DFT results

DFT-PBEsol predicts that Rb21Ge5O4 [I-4, #82] has a formation enthalpy of -0.49 eV atom⁻¹.